Crystal & Space group & System & Theory & Remark & Result \\
\hline
β-MoSi2 & P6222 & B on Si's site & r2SCAN with HSE06 band edges & this method missed its lab check & most positive stable charge state 0.00 e; minimum stable charge q$_{min}$ -1 e \\
GeSi$_{3}$ & P$\bar{4}$m2 & Mn$_{Ge}$ center, chemically ordered alloy & HSE06 hybrid DFT & a charge may not be stable; this method missed its lab check & most positive stable charge state 1 e \\
monoclinic gallium(III) oxide & - & Co$_{i}$ center & r2SCAN with HSE06 band edges & a lower state may be missing; a further charge may be stable; the carriers may be the host's own; a charge may not be stable & most positive stable charge state 4 e \\
tetragonal PTO & P4mm & Mg$_{Ti}$ center & DD-RSH-CAM & a further charge may be stable & most positive stable charge state 0.00 e; minimum stable charge q$_{min}$ -2 e \\
rutile magnesium fluoride & - & Hf$_{Mg}$ center & DD-RSH-CAM & - & most positive stable charge state 2 e; minimum stable charge q$_{min}$ -2 e \\
indium gallium zinc oxide & R3m & Bi$_{Zn}$ center & r2SCAN with HSE06 band edges & a further charge may be stable & most positive stable charge state 3 e; minimum stable charge q$_{min}$ 0.00 e \\
zinc-blende GeSi & - & Bi$_{Ge}$ center & HSE06 hybrid DFT & this method missed its lab check & most positive stable charge state 1 e; minimum stable charge q$_{min}$ 0.00 e \\
cubic gallium arsenide & - & Fe$_{Ga}$ center & HSE06 hybrid DFT & this method missed its lab check & most positive stable charge state 0.00 e; minimum stable charge q$_{min}$ -1 e \\
zinc-blende boron phosphide & F$\bar{4}$3m & Sn$_{B}$ center & DD-RSH-CAM & a further charge may be stable; this method missed its lab check & most positive stable charge state 1 e; minimum stable charge q$_{min}$ 0.00 e \\
magnesium aluminate spinel & Fd$\bar{3}$m & C$_{Mg}$ center & DD-RSH-CAM & a further charge may be stable & most positive stable charge state 2 e; minimum stable charge q$_{min}$ -2 e \\
boron carbide & Cm & Zn$_{i}$ center & HSE06 hybrid DFT & a lower state may be missing; this method missed its lab check & most positive stable charge state 2 e; minimum stable charge q$_{min}$ -2 e \\
AlAs$_{4}$In$_{3}$ & P$\bar{4}$3m & Sb$_{Al}$ center, chemically ordered alloy & r2SCAN+rVV10 with HSE06 band edges & - & most positive stable charge state 2 e; minimum stable charge q$_{min}$ 0.00 e \\
wurtzite AlN & P63mc & Ca on Al's site & r2SCAN with HSE06 band edges & a further charge may be stable; this method missed its lab check & most positive stable charge state 0.00 e; minimum stable charge q$_{min}$ -1 e \\
zinc-blende InAs & F-43m & P on In's site & r2SCAN+rVV10 with HSE06 band edges & a further charge may be stable; this method missed its lab check & most positive stable charge state 2 e; minimum stable charge q$_{min}$ 1 e \\
2H-WS2 & P63/mmc & vanadium (V, which isn't a vacancy) on W's site & r2SCAN+rVV10 with HSE06 band edges & a further charge may be stable; this method missed its lab check & most positive stable charge state 0.00 e; minimum stable charge q$_{min}$ -1 e \\
Al$_{7}$N$_{8}$Sc & Cm & B$_{i}$ center, chemically ordered alloy & DD-RSH-CAM & a lower state may be missing; this method missed its lab check & most positive stable charge state 3 e; minimum stable charge q$_{min}$ -3 e \\
alpha-tin monoxide & - & Si$_{O}$ center & DD-RSH-CAM & a further charge may be stable; a charge may not be stable; this method missed its lab check & most positive stable charge state 0.00 e; minimum stable charge q$_{min}$ -2 e \\
diamond cubic Si & Fd-3m & interstitial Ni & DD-RSH-CAM & a lower state may be missing; this method missed its lab check & most positive stable charge state 1 e; minimum stable charge q$_{min}$ 0.00 e \\
Al$_{7}$BN$_{8}$ & Cm & Mg$_{Al}$ center, atomically ordered alloy, substitution at the 4b Wyckoff site, 4 neighbouring N atoms, average site–N distance 1.90 Å & r2SCAN with HSE06 band edges & a further charge may be stable; this method missed its lab check & most positive stable charge state 2 e \\
zinc-blende cadmium sulphide & F$\bar{4}$3m & W$_{Cd}$ center & r2SCAN with HSE06 band edges & a charge may not be stable; a further charge may be stable & most positive stable charge state 4 e \\
B3 aluminum phosphide & - & C$_{P}$ center & DD-RSH-CAM & this method missed its lab check & most positive stable charge state 0.00 e; minimum stable charge q$_{min}$ -1 e \\
bromellite (beryllium oxide) & - & Ge$_{Be}$ center & HSE06 hybrid DFT & a further charge may be stable & most positive stable charge state 2 e; minimum stable charge q$_{min}$ -4 e \\
gamma-indium monoselenide & R3m & H$_{Se}$ center, 3a site, CN = 3 (In), d$_{avg}$ = 2.65 Å & DD-RSH-CAM & a further charge may be stable; this method missed its lab check & most positive stable charge state 1 e; minimum stable charge q$_{min}$ -1 e \\
baddeleyite (zirconium dioxide) & - & F$_{O}$ center, Wyckoff position 4e, coordinated by 3 Zr and 1 O at an average distance of 2.21 Å & HSE06 hybrid DFT & a lower state may be missing; a further charge may be stable; this method missed its lab check & most positive stable charge state 1 e; minimum stable charge q$_{min}$ 0.00 e \\
2H-molybdenum diselenide & - & As$_{Mo}$ center & DD-RSH-CAM & a charge may not be stable; a further charge may be stable; this method missed its lab check & most positive stable charge state 1 e; minimum stable charge q$_{min}$ -1 e \\
anatase titanium dioxide & - & Ta$_{Ti}$ center & HSE06 hybrid DFT & a further charge may be stable; this method missed its lab check & most positive stable charge state 1 e; minimum stable charge q$_{min}$ 0.00 e \\
B-tantala & - & W$_{i}$ center & DD-RSH-CAM & a lower state may be missing; a further charge may be stable; this method missed its lab check & most positive stable charge state 6 e; minimum stable charge q$_{min}$ 0.00 e \\
zinc-blende indium phosphide & - & O$_{P}$ center & HSE06 hybrid DFT & this method missed its lab check & most positive stable charge state 1 e \\
hafnon (hafnium silicate) & - & B$_{i}$ center & HSE06 hybrid DFT & a lower state may be missing; this method missed its lab check & most positive stable charge state 3 e; minimum stable charge q$_{min}$ -3 e \\
cubic indium(III) oxide & - & Na$_{In}$ center, Wyckoff position 24d, coordinated by 6 O at an average distance of 2.19 Å & HSE06 hybrid DFT & a charge may not be stable & most positive stable charge state 2 e \\
α-AlF3 & R-3c & Fe on Al's site & r2SCAN with HSE06 band edges & a further charge may be stable; the carriers may be the host's own; a charge may not be stable; this method missed its lab check & most positive stable charge state 2 e \\
alpha-Al2O3 & R-3c & Ta on Al's site & r2SCAN with HSE06 band edges & - & most positive stable charge state 2 e \\